First-principles data

Calculations on a Pca21 Hf0.5Zr0.5O2(001) capacitor with LaO-terminated LaNiO3(001) electrodes under short-circuit boundary conditions (8 cation planes thick, ordered alloy, cubic perovskite LaNiO3 strained to fit the film, abrupt single-domain model, polarization counted from cubic fluorite) with r²SCAN+rVV10 (remark: the same calculation in HSE06 missed its lab check; the electrode is strained by up to 6.2%; an electrode reconstructed) yield an n-type SBH (polarization away from the interface) of 2.93 eV, a conduction-band offset from the electrode Fermi level (P toward the interface) of 2.61 eV, a hole barrier height for polarization directed away from the interface of 1.64 eV and a p-type Schottky barrier with polarisation pointing towards the interface of 1.97 eV.
Calculations on (001)-oriented polar orthorhombic Hf0.5Zr0.5O2 (space group Pca2_1) between short-circuited (110)-oriented tungsten electrodes (8 cation planes thick, ordered alloy, bcc W strained to fit the film, abrupt single-domain model, polarization counted from cubic fluorite, with 1/2 O removed and 1/2 F added for each outermost cation at its top interface, polarized away from the top interface) with TASK on r²SCAN+rVV10 geometries (remark: the same calculation in HSE06 missed its lab check) yield an n-type SBH (polarization away from the interface) of 1.70 eV, a conduction-band offset from the electrode Fermi level (P toward the interface) of 2.26 eV, a hole barrier height for polarization directed away from the interface of 3.65 eV and a p-type Schottky barrier with polarisation pointing towards the interface of 3.09 eV.